{"formula": "Ir2Pt", "sg": "P-3m1", "xc": "r2SCAN meta-GGA", "interband contribution to ε2 at 3 eV": 16, "interband contribution to ε2 at 5 eV": 5.5}
{"formula": "Cs2RbRhF6", "sg": "Fm-3m", "xc": "r2SCAN meta-GGA", "average net Bader charge per Cs atom [e]": 0.93, "average net Bader charge per Rb atom [e]": 0.90, "average net Bader charge per Rh atom [e]": 1.65, "average net Bader charge per F atom [e]": -0.73}
{"formula": "VPd7", "sg": "I4/mmm", "xc": "r2SCAN meta-GGA", "E_f [eV/atom]": -0.18}
{"formula": "Ag2VF6", "sg": "P4_2/mnm", "xc": "HSE06 hybrid DFT", "theoretical minimum direct band gap [eV]": 2.90}
{"formula": "Y6Al2ON", "sg": "Fm-3m", "xc": "r2SCAN meta-GGA", "modulus of rigidity (G) [GPa]": 65.7, "Young's modulus [GPa]": 159, "Poisson ratio (ν)": 0.21, "ρ [g/cm³]": 4.81, "modulus of hydrostatic compression [GPa]": 91.1, "universal anisotropy index (5G_V/GR + KV/KR − 6)": 0.00}
{"formula": "Np3HfZr2N6", "sg": "C2/m", "xc": "r2SCAN meta-GGA", "Zr quadrupolar coupling constant CQ (absolute value) [MHz]": 3.68, "highest Zr NQR frequency [MHz]": 1.10}
{"formula": "VH2", "sg": "I4/mmm", "xc": "r2SCAN meta-GGA", "H quadrupolar coupling constant CQ (absolute value) [MHz]": 0.0028, "highest H NQR frequency [MHz]": 0.0021}
{"formula": "Cs2Rb3InBr6", "sg": "C2/m", "xc": "r2SCAN+rVV10", "CBM effective mass [m_0]": 0.78}
{"formula": "Li4Ge3SiO10", "sg": "P1", "xc": "HSE06 hybrid DFT", "theoretical band gap Eg [eV]": 5.79}
{"formula": "Nb3As2", "sg": "P4/m", "xc": "r2SCAN meta-GGA", "interband contribution to ε2 at 0.5 eV": 82, "interband contribution to ε2 at 0.75 eV": 53, "interband contribution to ε2 at 1 eV": 39, "interband contribution to ε2 at 1.25 eV": 32, "interband contribution to ε2 at 1.5 eV": 28, "interband contribution to ε2 at 2 eV": 21}
{"formula": "Cu5AgAu4", "sg": "Pmmm", "xc": "r2SCAN meta-GGA", "reflectivity at 450 nm [%]": 52, "reflectivity at 550 nm [%]": 64, "reflectivity at 633 nm [%]": 73, "reflectivity at 650 nm [%]": 76}
{"formula": "Na5InCl8", "sg": "Cmmm", "xc": "r2SCAN+rVV10 shifted to the HSE06 gap", "n(0)": 1.63, "optical dielectric constant": 2.66, "589 nm refractive index": 1.65, "birefringence in the long-wavelength limit": 0.008, "birefringence at 589 nm": 0.008, "V-number": 43}
{"formula": "CaLaPd2P2", "sg": "P-3m1", "xc": "r2SCAN meta-GGA", "bulk modulus B0 [GPa]": 95}
{"formula": "K3TiOF5", "sg": "Cm", "xc": "r2SCAN meta-GGA", "NN Ti–O separation [angstrom]": 1.70, "NN Ti–F separation [angstrom]": 1.93, "NN K–F separation [angstrom]": 2.54}
{"formula": "Tc2Cl8F", "sg": "C2/m", "xc": "r2SCAN+rVV10", "ωp [eV]": 0.81, "rms band velocity at the Fermi level [×10⁵ m/s]": 0.97, "figure of merit ρ0λ [×10⁻¹⁶ Ω m²]": 77.4, "minimum unscreened plasma frequency [eV]": 0.03, "ωp,max [eV]": 1.28, "ρλ product along the best axis [×10⁻¹⁶ Ω m²]": 31.4}
{"formula": "Sr2CaAlGe2", "sg": "Ibam", "xc": "r2SCAN meta-GGA", "Sr magnetic moment [μB]": 0.06, "Ca magnetic moment [μB]": 0.05, "Al magnetic moment [μB]": 0.04}
{"formula": "La5As4O", "sg": "I4", "xc": "r2SCAN+rVV10", "NN La–O separation [angstrom]": 2.28, "NN La–As separation [angstrom]": 3.01}
{"formula": "Ti2RhPdCu2Al2", "sg": "P-4m2", "xc": "r2SCAN meta-GGA", "Al quadrupolar coupling constant CQ (absolute value) [MHz]": 0.940, "highest Al NQR frequency [MHz]": 0.255}
{"formula": "KNF6", "sg": "R-3m", "xc": "r2SCAN meta-GGA", "mn* parallel to the (001) plane [m_0]": 1.4, "electron effective mass along c [m_0]": 2.0}
{"formula": "GdPd2Si", "sg": "Pnma", "xc": "r2SCAN meta-GGA", "saturation magnetisation μ_0M_s [T]": 1.18, "spin polarisation at the Fermi level [%]": 23}
{"formula": "La4Co2Pd", "sg": "I-42d", "xc": "r2SCAN meta-GGA", "bulk resistivity times mean free path along the axis where the product is largest [×10⁻¹⁶ Ω m²]": 76.3}
{"formula": "Sc3Au4Sn4", "sg": "Immm", "xc": "r2SCAN meta-GGA", "bulk resistivity times mean free path along the axis where the product is largest [×10⁻¹⁶ Ω m²]": 44.0}
{"formula": "TiRhIn5", "sg": "P4/mmm", "xc": "r2SCAN meta-GGA", "bulk resistivity times mean free path along the axis where the product is largest [×10⁻¹⁶ Ω m²]": 29.7}
{"formula": "TaGa2", "sg": "Cmcm", "xc": "r2SCAN meta-GGA", "modulus of rigidity (G) [GPa]": 97.5, "Young's modulus [GPa]": 241, "Poisson ratio (ν)": 0.24, "ρ [g/cm³]": 11.1, "modulus of hydrostatic compression [GPa]": 151, "universal anisotropy index (5G_V/GR + KV/KR − 6)": 0.63}
{"formula": "Mg2CrSbO6", "sg": "P21/m", "xc": "r2SCAN+U", "energy above hull (E_hull) [meV per atom]": 92, "ρ [g/cm³]": 5.20, "heat of formation with spin-orbit effects included [eV/atom]": -2.361}
{"formula": "YNiIn6", "sg": "P4/mmm", "xc": "r2SCAN meta-GGA", "real part of the dielectric function at 633 nm": -3.4, "imaginary relative permittivity (2nk) at 633 nm": 35}
{"formula": "BaMgCo2F8", "sg": "P-1", "xc": "r2SCAN+U", "Mg quadrupolar coupling constant CQ (absolute value) [MHz]": 5.44, "highest Mg NQR frequency [MHz]": 1.46, "principal component of the electric field gradient at the cobalt site [×10²¹ V/m²]": 6.50, "asymmetry parameter of the electric field gradient at Co": 0.74, "Co quadrupolar coupling constant CQ (absolute value) [MHz]": 66.0, "highest Co NQR frequency [MHz]": 13.3}
{"formula": "triclinic K2Mo4O13", "xc": "r2SCAN shifted to the HSE06 gap", "index of refraction at 589 nm along a principal axis tilted 11° from b": 2.06, "refractive index at 589 nm for light polarized at 34° to a": 2.10, "refractive index (589 nm, 52° from c)": 2.11}
{"formula": "Sc6In5Al", "sg": "Cmmm", "xc": "r2SCAN meta-GGA", "NN Sc–In separation [angstrom]": 3.06, "NN Sc–Al separation [angstrom]": 3.09}
{"formula": "Sr3Ge5", "sg": "Cmcm", "xc": "r2SCAN meta-GGA", "ħω_p (intraband, unscreened) [eV]": 2.61, "minimum Drude plasma frequency over polarization directions [eV]": 2.28, "lowest volume plasmon energy Ep [eV]": 13.00, "fraction of incident sunlight absorbed by an opaque specimen [%]": 54, "luminous transmittance T_lum for a 10 nm thin film [%]": 29, "width of the hyperbolic region [eV]": 0.00}
{"formula": "Sn2OF2", "sg": "P2_1/m", "xc": "r2SCAN+rVV10", "principal component of the electric field gradient at the oxygen site [×10²¹ V/m²]": 1.47, "asymmetry parameter of the electric field gradient at O": 0.02, "O quadrupolar coupling constant CQ (absolute value) [MHz]": 0.911, "highest O NQR frequency [MHz]": 0.273}
{"formula": "CuC2N3", "sg": "Cmcm", "xc": "r2SCAN+rVV10", "linear pressure coefficient of Eg [meV/GPa]": -139, "theoretical ∂Eg/∂(ln V) [eV]": 2.59, "theoretical change in the smallest direct energy gap per unit volumetric strain [eV]": 3.10, "modulus of hydrostatic compression [GPa]": 18.7}